DFT results

CoSi2(111) without adsorbates, its outer trilayer consisting of one Co plane between two Si planes, Br atom (bonded to Si and Co of the surface) of reacted HBr (split into Br (on Co and Si) and H (on Co)), areal coverage of 0.91 per square nanometer by RPBE ΔSCF on r2SCAN+rVV10 geometries (remark: its lab check passed, but had no case like this; other products may be lower) => core-level Br 3d5/2 binding energy (from the Fermi level, calibrated to one measured line) 69.04 eV
the reaction Si2H6* → SiH3SiH2* + H* on Ir(111) precovered with 7.8 F per nm², 1.03 nm² cell by rev-vdW-DF2 (remark: this method missed its lab check on clean surfaces' barriers; no saddle was found on the path; a reactant or product has no intact minimum; further bonds break past the saddle) => energy of the proposed path's top relative to the gas-phase reactant -1.00 eV
a-SiO2 (4.1 OH/nm²), gain peak (mostly the bend of OH bonded to Si) in the infrared difference spectrum (after less before, reacting groups only, field normal to the surface, 20 cm-1 line width) of the step O-H* + Hf(NEtMe)4 → O-Hf(NEtMe)3* + HNEtMe, 1.5 nm² per periodic cell by r2SCAN+rVV10 (remark: not checked against measurements; one small patch, and a learned potential made the glass; the product may have lower forms) => infrared intensity gained (per cell, as that of one line of the same height) 17 km/mol
cubic germanium in Fd-3m, 1/2[1-10](111) slip, shuffle-set slip, 2×10²⁰ valence-band holes per cubic centimeter by HSE06 on r2SCAN geometries (remark: not checked against measurements; the cell has little or no gap) => unstable stacking fault energy (also relaxed sideways) 1526 mJ/m²
hydroxylated monoclinic HfO2(-111), with 2.3 terminal OH and 2.3 bridging OH per nm², C atom (bonded to O and Mo; one of 5 alike) of intact adsorbed Mo(CO)6, coverage 0.76 per nm² by PBEsol ΔSCF on r2SCAN+rVV10 geometries (remark: its lab check passed, but had no case like this; a bond of the surface opens) => core-level C 1s binding energy (from the vacuum level of the adsorbate-free surface, calibrated to one measured line) 291.64 eV
C diffusing along a symmetric Σ5 (310)[001] tilt boundary in BCC molybdenum by DFT (PBEsol) (remark: the same calculation in r2SCAN missed its lab check) => activation energy including any defect formation (along [001]) 1.68 eV, activation energy including any defect formation (along [1-30]) 1.68 eV, activation energy in the easiest direction minus the bulk's 0.34 eV, activation energy in the easiest direction minus the bulk's, plus the segregation energy -2.01 eV
intermediate in the aqueous cleavage of the Si-O bond of Si(CH3)(OH)2-OSiH3 (a cluster model of a low-k organosilicate) by water (helped by F⁻), 3 further explicit waters, etchant at 1 mol/L, associative path; at this point: adduct by B3LYP-D4/C-PCM => Si-O distance (bond to the leaving group) 1.733 Å
NH2/H-terminated AlN(10-10) (one NH2 on each surface Al, one H on each surface N), band of the rock of CH3 bonded to C (mixed with the rock of CH3 bonded to N; the highest in wavenumber of 3 such; 3 modes per cell) at the reacting site after the step N-H* + Hf(NEtMe)4 → N-Hf(NEtMe)3* + HNEtMe, 0.9 nm² per periodic cell by DFT (PBEsol) (remark: the product may have lower forms) => harmonic wavenumber (intensity-weighted mean) 1046 cm-1
beta-gallia, O site, CN = 3, incl. 2 Ga_oct by DFT (PBEsol) => distance from O to Ga (the nearest Ga) 1.84 Å, stretching force constant between O and Ga (the nearest Ga) 12.4 eV/Å², distance from O to Ga (the 2nd to 3rd nearest Ga) 1.95 Å, stretching force constant between O and Ga (the 2nd to 3rd nearest Ga) 5.7 eV/Å²
intermediate in the aqueous cleavage of the Ge-H bond of Ge(GeH3)2(OH)-H (a cluster model of germanium) by F⁻, 3 further explicit waters, etchant at 1 mol/L, direct path with no adduct; at this point: with the bond broken and a new group on the center by ωB97M-V/SMD//B3LYP-D4 => intrinsic atomic orbital charge on the central Ge 0.94 e, intrinsic atomic orbital charge on the leaving H -0.54 e, Ge-F Wiberg bond order (new bond) 0.55
wz-GaN with a cation-site Y concentration of 16.7%, (0001) epitaxial film, -3% biaxial strain, alloy modeled by one Ga40Y8N48 SQS, polarization reversal of 48 formula units along the lowest path found without constraints by HSE06 on r2SCAN+rVV10 geometries => computed band gap (at the transition state) 3.06 eV
a-InGaZnO (In:Ga:Zn = 2:2:1), O atom (bonded to 1 In, 1 Ga and 2 Zn at 1.86 to 2.16 Å), quenched structure 8, no defects by r2SCAN with semicore states (remark: such values missed their lab check; a learned potential made the glass) => quadrupole coupling C_Q of ¹⁷O 2.76 MHz
bare Ta(110), ordered monolayer of the thiol C12H26S (R-SH → RS* + ½ H2, R = dodecyl), 3.72 molecules per nm², 2 per cell by optB88-vdW on rev-vdW-DF2 geometries (remark: not checked against measurements; noisy by about 0.05 eV) => work function of the uncoated surface 4.99 eV
tetragonal tungsten silicide in I4/mmm by r2SCAN meta-GGA => bulk density of states at the Fermi level 0.0638 states/(eV atom)
amorphous indium gallium oxide with an atomic In:Ga ratio of 3:1, O atom (bonded to 2 In and 1 Ga; 3.75 Å from the defect) at interstitial H (charge -1; as a hydroxyl; nearest metals In at 2.7 Å, In at 2.7 Å, In at 2.7 Å, Ga at 2.8 Å and In at 3.2 Å) by HSE06 on r2SCAN geometries (remark: such values missed their lab check; a learned potential made the glass; metals trap two of the electrons, and in HSE06 such forms are almost never as stable as charge +1; includes a lasting rearrangement of the glass) => quadrupole coupling C_Q of ¹⁷O 3.30 MHz
gas-phase ion-pair formation e⁻ + allyl → CH2CHCH⁺ (rearranged) + H⁻ + e⁻, parent molecule: allyl radical by CCSD(T)//ωB97X-D3(BJ) (remark: not checked against measurements) => thermochemical threshold energy at 0 K 11.34 eV
layered hexagonal AlN alloyed with B (8.33% of the cation sublattice), flat layers imposed, -2% biaxial strain relative to the wurtzite phase's (0001) plane, one Al44B4N48 SQS cell by r2SCAN meta-GGA (remark: not checked against measurements) => lattice constant a 3.003 Å, lattice constant c 4.854 Å
bare W(110), Mo(CO)6 adsorbed, 1.13 nm² cell, gas at 10 Pa by transition-state theory on r2SCAN+rVV10 (remark: the adsorbed molecule has a nearly broken bond) => log10 of the equilibrium fractional coverage by the intact molecule, ignoring reactions (250 °C) 0.0
zinc blende gallium monoarsenide in F-43m, Ga_As, charge +1, spin 3/2, about Td symmetry, nucleus: As with 4 Ga at 2.45 Å, 8.03 Å from the atom with the most spin, mean of 12 alike by DD-PBE0 on HSE06 geometries (remark: the ground state is unsure) => quadrupole coupling eQVzz/h of ⁷⁵As 4.54 MHz, net spin on the atom (in its Voronoi cell) 0.018 electrons
cubic palladium in Fm-3m, one oxygen atom captured by a single vacancy, O coordinated by 3 Pd, vacancy formation energy included, O referenced to gas-phase O2 by r2SCAN+rVV10 on rescaled r2SCAN geometries (remark: not checked against measurements; run without spin, though r2SCAN would give the crystal moments) => solution energy (without zero-point energy) 0.99 eV, solution energy (with zero-point energy from r2SCAN) 1.01 eV
the reaction OSiO* → SiO* + O* on Ni/Si-terminated NiSi(111) by rev-vdW-DF2 (remark: the barrier may be too low, as DFT didn't follow the whole path) => O-Si distance in the transition state (breaking bond) 2.54 Å, magnitude of the transition state's imaginary frequency (rigid slab) 48 cm-1, net Bader charge on the adsorbate in the transition state -2.07 e, zero-point correction to the forward barrier -0.02 eV
Si(100)(2×1) with two Cl atoms per dimer (one on each Si), etch step (*Si)2(*SiCl)SiCl + Br2(g) → (*Si)2SiBrCl + *SiBrCl (Br2 breaking the Si-Si dimer bond), A_cell = 1.18 nm² by HSE06-D3(BJ)//r2SCAN+rVV10 (remark: not checked against measurements; a ligand bridges two atoms, which the equation doesn't show) => reaction energy (from the separated reactants to the product) -0.65 eV
Co:HfO2 in the non-polar Pbcn phase, with Co on 9.38% of cation sites and compensating V_O on 4.69% of O sites, 0 GPa, Hf29Co3O61 quasirandom supercell, single configuration by r2SCAN+rVV10 => volume per cation site 36.20 Å³, net spin moment of the cell (from a start with parallel spins) 9 μB
cubic aluminium antimonide, C_Al, net charge +1 e by PBEsol (partly with r2SCAN force constants) + T-matrix (remark: not checked against measurements; the defect's scattering is probably a little low; a weak resonance can come from the cell's size) => resonant phonon-scattering frequency 2.9 THz
(-111) crystal plane of beta-phase ZrF4, as a surface, reaction Zr* + PMe3(g) → Zr(PMe3)* at a top Zr atom (originally bonded to 6 F), 1.80 nm² slab cell by RPBE//r2SCAN+rVV10 (remark: not checked against measurements; a state may be metastable) => reaction energy of the ligand's uptake -0.23 eV
Ru(OH)F4* → RuOF4* + H* on Ru(0001) by r2SCAN+rVV10//rev-vdW-DF2 (remark: this method puts whole depositions too far uphill) => reaction energy (each species adsorbed separately) -0.13 eV
gas-phase reaction NiCl2 + N2H4 → Ni(NH2NH)Cl + HCl by CCSD(T)//ωB97X-D3(BJ) (remark: the same calculation in ωB97M-V missed its lab check on transition metals' reaction enthalpies; a large T1 diagnostic; a ground state's spin is unsure) => reaction enthalpy at 298 K 42.5 kJ/mol
the reaction CH2CHCH* → CHCHCH* + H* on Al-terminated θ-CuAl2(001) by harmonic transition-state theory on r2SCAN+rVV10//rev-vdW-DF2 (remark: the same calculation in rev-vdW-DF2 missed its lab check on barriers) => log10 of the forward rate constant in s⁻¹ (200 °C) 0.1, log10 of the forward rate constant in s⁻¹ (300 °C) 2.3, log10 of the forward rate constant in s⁻¹ (400 °C) 3.9, log10 of the backward rate constant in s⁻¹ (300 °C, per site at unit coverages) 5.6
amorphous In-Ga-Zn oxide (In:Ga:Zn = 10:1:1), In atom (bonded to 5 O at 2.06 to 2.17 Å), defect-free, quenched sample 1 by r2SCAN meta-GGA (remark: such values missed their lab check, which had only other elements; a learned potential made the glass) => quadrupole coupling C_Q of ¹¹⁵In -150 MHz, field-gradient asymmetry η 0.61
L12 Al3Sc Σ5 (210)[001] symmetric tilt boundary with Mn replacing Al, 2.68 solutes per nm² of boundary by PBEsol + Landauer transport (remark: the same calculation in r2SCAN missed its lab check on pure metals' clean boundaries; what a magnetic solute adds depends strongly on the functional; may not be converged) => specific resistance of one spin channel alone (spin up) 5.12 fΩ m², specific resistance of one spin channel alone (spin down) 4.04 fΩ m²
disilazane adsorbed on hydroxylated α-Al2O3(0001), with 15.3 bridging OH per nm², coverage 0.73 per nm², intact by HSE06-D3//r2SCAN+rVV10 (remark: not checked against measurements) => adsorption energy (negative if bound) -0.90 eV
Ag atom dissolved interstitially in amorphous SiO2, in charge state 0, mean value across supercells by HSE06 on r2SCAN geometries (remark: not checked against measurements; a learned potential made the glass) => barrier to migrate 10 Å from its lowest site 0.91 eV